First-principles data

Formula  Case  Functional  Remark  Anharmonic wavenumber estimated from a Morse potential [cm⁻¹]
hydroxylated (101) face of α-cristobalite SiO₂ with 4.9 OH nm⁻² present as single silanols  band of the O-H stretch of hydrogen-bonded OH bonded to Si (one mode per cell) at the reacting site after the step O-SiMe3* + WF6 → O-WF5* + SiMe3F (earlier: SiMe3(NMe2) binds at O-H and loses NMe2 as HNMe2), 1.6 nm² cell  r2SCAN+rVV10  such values missed their lab check in r2SCAN+rVV10; the product may have lower forms; rough for a hydrogen-bonded group  3591